Simulation summary

Ru (0001), bare, reaction Ru(EtCp)2 → C14H17Ru* + H* (by C-H scission; Ru(EtCp)2 = bis(ethylcyclopentadienyl)ruthenium) at a full inhibitor layer of acetic acid (bound by AcOH → C2H3O2* + ½ H2; 7.6 per nm²), less one molecule per cell,, 1.57 nm² cell | r2SCAN+rVV10 | reacting C-H distance at the transition state 1.65 Å | reacting H-Ru distance at the transition state 1.59 Å | reacting C-Ru distance at the transition state 2.30 Å
W (110), bare, reaction Ru(tmm)(CO)3 → C7H5O3Ru* + H* (by C-H scission; Ru(tmm)(CO)3 = tricarbonyl(trimethylenemethane)ruthenium) at a full inhibitor layer of ethanol (bound by EtOH → C2H5O* + ½ H2; 6.7 per nm²), less one molecule per cell,, 1.48 nm² cell | r2SCAN+rVV10 (remark: other bonds change too; the inhibitors move aside, over an unknown barrier; the reference layer relaxed to a lower form) | reacting C-H distance at the transition state 1.48 Å | reacting H-W distance at the transition state 1.78 Å | reacting C-W distance at the transition state 2.53 Å